Simulation summary

single Cu adatom at a close-packed Cu(100) step with Co occupying half of the edge sites in alternation by transition-state theory on PBEsol (remark: the same calculation in r2SCAN+rVV10 missed its lab check on barriers; the added element's arrangement is assumed) -> step-edge diffusion hop rate per path along the lower side of the step at 25 °C 1.9e+06 s⁻¹, step-edge diffusion hop rate per path along the lower side of the step at 100 °C 3.4e+07 s⁻¹, step-edge diffusion hop rate per path along the lower side of the step at 250 °C 9.6e+08 s⁻¹, step-edge diffusion hop rate per path along the lower side of the step at 400 °C 6e+09 s⁻¹